Simulation summary

HgCd2S2Te in Imm2, no. 44, under biaxial strain of +3% in the (010) plane | PET-OMat-S (machine-learned potential) | energy relative to the unstrained cell 12.30 meV/atom | mean in-plane stress, positive in tension 2.207 GPa
AlTe (aluminium monotelluride) in Fm-3m, no. 225, +1.5% uniaxial strain parallel to [001] | PET-OMAD-S (machine-learned potential) | energy relative to the unstrained cell 1.563 meV/atom | uniaxial stress, positive in tension 1.297 GPa
ZnMg2O3 in P4/nmm, no. 129, under uniaxial strain of +3% in the [100] direction, other dimensions fixed | AM05 | energy relative to the unstrained cell 7.694 meV/atom | uniaxial stress, positive in tension 8.140 GPa
Zn4BeS4Te in R3m, no. 160, -3.6% uniaxial strain parallel to [11-20] | r2SCAN | energy relative to the unstrained cell 8.062 meV/atom | uniaxial stress, positive in tension -3.626 GPa
ordered CdSnAs0.5Sb1.5 in C2, no. 5, +3% uniaxial strain parallel to [100] | B3LYP+SOC | energy relative to the unstrained cell 4.923 meV/atom | uniaxial stress, positive in tension 1.496 GPa
PtLaGe3 in I4mm, no. 107, +3% uniaxial strain parallel to [001] | MACE-MPA-0 (machine-learned potential) | energy relative to the unstrained cell 4.914 meV/atom | uniaxial stress, positive in tension 2.569 GPa
ZnCd2BeTe4 in R3m, no. 160, under biaxial strain of +1% in the (0001) plane | MS0 | energy relative to the unstrained cell 1.576 meV/atom | mean in-plane stress, positive in tension 0.865 GPa
K2Na2TiTe4 in C222, -1% biaxial strain in the (100) plane | MACE-MPA-0+D3(BJ) (machine-learned potential) | energy relative to the unstrained cell 0.595 meV/atom | mean in-plane stress, positive in tension -0.266 GPa
Sc3As2S in Immm, no. 71, under biaxial strain of -3% in the (100) plane | PBEsol | energy relative to the unstrained cell 22.73 meV/atom | mean in-plane stress, positive in tension -6.720 GPa
SnHgAg2S3Se in Cm, no. 8, -2% uniaxial strain parallel to [010] | r2SCAN+SOC | energy relative to the unstrained cell 1.372 meV/atom | uniaxial stress, positive in tension -0.866 GPa
Al2InP2As in I-4m2, no. 119, under biaxial strain of -3% in the (110) plane | r2SCAN | energy relative to the unstrained cell 16.03 meV/atom | mean in-plane stress, positive in tension -3.851 GPa
ordered CaHf0.5Zr0.5Sb0.5P1.5 in Pm, no. 6, under biaxial strain of -0.5% in the (001) plane | PET-MAD-S 1.6 (machine-learned potential) | energy relative to the unstrained cell 0.496 meV/atom | mean in-plane stress, positive in tension -0.703 GPa
ordered Pb2CdS1.5Se1.5 in C2/m, no. 12, +0.75% uniaxial strain parallel to [010] | r2SCAN | energy relative to the unstrained cell 0.311 meV/atom | uniaxial stress, positive in tension 0.513 GPa
Bi2SrO4 in R-3m, no. 166, +1.5% uniaxial strain parallel to [11-20] | CHGNet 0.3.0+D3(BJ) (machine-learned potential) | energy relative to the unstrained cell 0.310 meV/atom | uniaxial stress, positive in tension 0.292 GPa
wurtzite gallium mononitride, strained +1.5% in shear between [0001] and [1-100] | r2SCAN | energy relative to the unstrained cell 0.772 meV/atom | shear stress 1.446 GPa
Sr2AsI in R-3m, no. 166, +3% uniaxial strain parallel to [1-100] | r2SCAN | energy relative to the unstrained cell 5.080 meV/atom | uniaxial stress, positive in tension 1.506 GPa
Na2LaScSeS3 in Pm, -1% biaxial strain in the (010) plane | WC | energy relative to the unstrained cell 1.375 meV/atom | mean in-plane stress, positive in tension -0.950 GPa
B2NP in P-4m2, no. 115, under biaxial strain of +1.5% in the (110) plane | mBEEF | energy relative to the unstrained cell 6.300 meV/atom | mean in-plane stress, positive in tension 8.223 GPa
LiTiRhPb in F-43m, +1% uniaxial strain along [001], other dimensions held | PBEsol | energy relative to the unstrained cell 0.815 meV/atom | uniaxial stress, positive in tension 1.637 GPa
InSc2Y3N6 in C2/m, no. 12, +3.6% uniaxial strain parallel to [010] | MACE-MPA-0+D3(BJ) (machine-learned potential) | energy relative to the unstrained cell 14.38 meV/atom | uniaxial stress, positive in tension 8.982 GPa
SnSi4Ge2C in Cm, no. 8, (001) biaxial strain, ε∥ = -4.5%, ε⊥ = 0 | HISS | energy relative to the unstrained cell 59.49 meV/atom | mean in-plane stress, positive in tension -11.98 GPa
AcAg2BS4 in I222, -1.2% uniaxial strain along [100] | PBEsol | energy relative to the unstrained cell 0.584 meV/atom | uniaxial stress, positive in tension -0.822 GPa
1T-HfSe2 in P-3m1, -1.5% uniaxial strain along [11-20] | PET-MAD-S 1.6+D3(BJ) (machine-learned potential) | energy relative to the unstrained cell 2.022 meV/atom | uniaxial stress, positive in tension -1.740 GPa
ordered Mg0.25Zn0.75O in P-43m, no. 215, -3% uniaxial strain parallel to [001] | PBEsol | energy relative to the unstrained cell 1.865 meV/atom | uniaxial stress, positive in tension -1.409 GPa